compound  case  theory  remark  result
a-SiO2 with a surface OH coverage of 4.1 per nm²  MoOF4 adsorbed on a full inhibitor layer of acetic acid (bound by AcOH + OH* → C2H3O2* + H2O; 3.4 per nm²), 1.45 nm² periodic slab, gas held at 10 Pa  transition-state theory on optB88-vdW//r2SCAN+rVV10  not checked against measurements; one patch of a glass that a learned potential made; the slab has a lower form; with estimated vibrations  log10 of the equilibrium fractional coverage by the intact molecule at 400 °C, ignoring reactions -5.7
clean TiN(100)  tricarbonyl(2,3-dimethylbutadiene)ruthenium adsorbed on a full inhibitor layer of trimethoxy(propyl)silane (bound by Si(nPr)(OMe)3 → SiC5H13O2* + CH3O*; 1.7 per nm²), 1.78 nm² periodic slab, gas held at 10 Pa  transition-state theory on optB88-vdW//r2SCAN+rVV10  not checked against measurements; its electronic state is in doubt; with estimated vibrations  log10 of the equilibrium fractional coverage by the intact molecule at 250 °C, ignoring reactions -8.4
NH2/NH-terminated amorphous Si3N4 (4.3 NH2/nm², 4.3 NH/nm²)  (cyclopentadienyl)tris(dimethylamido)hafnium adsorbed on a full inhibitor layer of acetylacetone (enol) (bound by Hacac + NH2* → C5H7O2* + NH3; 3.4 per nm²), 1.16 nm² periodic slab, gas held at 10 Pa  transition-state theory on HSE06-D3(BJ)//r2SCAN+rVV10  not checked against measurements; one patch of a glass that a learned potential made; the slab has a lower form; with estimated vibrations  log10 of the equilibrium fractional coverage by the intact molecule at 250 °C, ignoring reactions -11.5
W(110) (clean surface)  (cyclopentadienyl)tris(dimethylamido)hafnium adsorbed on a full inhibitor layer of bis(dimethylamino)dimethylsilane (bound by SiMe2(NMe2)2 → SiC4H12N* + C2H6N*; 1.3 per nm²), less one molecule per cell,, 1.48 nm² periodic slab, gas held at 10 Pa  transition-state theory on r2SCAN+rVV10  not checked against measurements; with estimated vibrations  log10 of the equilibrium fractional coverage by the intact molecule at 250 °C, ignoring reactions 0.0
a-HfO2 with a surface OH coverage of 6.7 per nm²  1,2,4-triazole adsorbed, 1.19 nm² periodic slab, gas held at 10 Pa  transition-state theory on rev-vdW-DF2//r2SCAN+rVV10  not checked against measurements; one patch of a glass that a learned potential made  log10 of the equilibrium fractional coverage by the intact molecule at 250 °C, ignoring reactions -1.4
bare Ru(0001)  bis(ethylcyclopentadienyl)ruthenium adsorbed on a full inhibitor layer of benzotriazole (bound by benzotriazole → C6H5N3*; 1.9 per nm²), 1.57 nm² cell, gas at 10 Pa  transition-state theory on r2SCAN+rVV10  not checked against measurements; with estimated vibrations  log10 of the equilibrium fractional coverage by the intact molecule at 250 °C, ignoring reactions -4.1
a-Al2O3 with a surface OH coverage of 7.2 per nm²  Mo(CO)6 adsorbed on a full inhibitor layer of 2,2,6,6-tetramethyl-3,5-heptanedione (enol) (bound by Hthd + OH* → C11H19O2* + H2O; 1.8 per nm²), 1.11 nm² periodic slab, gas held at 10 Pa  transition-state theory on ωB97M-V//r2SCAN+rVV10  not checked against measurements; one patch of a glass that a learned potential made; the slab has a lower form; with estimated vibrations  log10 of the equilibrium fractional coverage by the intact molecule at 250 °C, ignoring reactions -8.9
bare Cu(111)  RuO4 adsorbed on a full inhibitor layer of methanethiol (bound by MeSH → CH3S* + ½ H2; 6.1 per nm²), 1.48 nm² cell, gas at 10 Pa  transition-state theory on optB88-vdW//r2SCAN+rVV10  not checked against measurements; the adsorbed precursor is ionized, so this holds only at about one per cell; with estimated vibrations  log10 of the equilibrium fractional coverage by the intact molecule at 250 °C, ignoring reactions -3.2
Mo(110) (clean surface)  tricarbonyl(cycloheptatriene)molybdenum adsorbed on a full inhibitor layer of trimethoxy(propyl)silane (bound by Si(nPr)(OMe)3 → SiC5H13O2* + CH2O* + ½ H2; 2.0 per nm²), 1.54 nm² periodic slab, gas held at 10 Pa  transition-state theory on r2SCAN+rVV10  not checked against measurements; it binds more strongly between the inhibitors; with estimated vibrations  log10 of the equilibrium fractional coverage by the intact molecule at 250 °C, ignoring reactions -7.4
hydroxylated monoclinic ZrO2(-111), with 4.5 bridging OH per nm²  MoCl5 adsorbed on a full inhibitor layer of (dimethylamino)trimethylsilane (bound by SiMe3(NMe2) + H* → SiC3H9* + C2H7N; 3.0 per nm²), less one molecule per cell,, 1.33 nm² cell, gas at 10 Pa  transition-state theory on r2SCAN+rVV10  not checked against measurements; with estimated vibrations  log10 of the equilibrium fractional coverage by the intact molecule at 400 °C, ignoring reactions -0.3
a-TiO2 with a surface OH coverage of 4.1 per nm²  MoCl5 adsorbed on a full inhibitor layer of bis(dimethylamino)dimethylsilane (bound by SiMe2(NMe2)2 + H* → SiC4H12N* + C2H7N; 2.0 per nm²), less one molecule per cell,, 1.46 nm² periodic slab, gas held at 10 Pa  transition-state theory on rev-vdW-DF2//r2SCAN+rVV10  not checked against measurements; one patch of a glass that a learned potential made; with estimated vibrations  log10 of the equilibrium fractional coverage by the intact molecule at 400 °C, ignoring reactions -4.2